Simulation summary

1. monoclinic hafnia, Ba at the Hf position complexed with Ta at the Hf position, defect charge -2, electron spin 1/2, point symmetry ~C1: PBEsol on HSE06 geometries net spin on all the Ba atoms 0.00 electrons, net spin on all the Hf atoms 0.16 electrons, net spin on all the O atoms 0.30 electrons, net spin on all the Ta atoms 0.54 electrons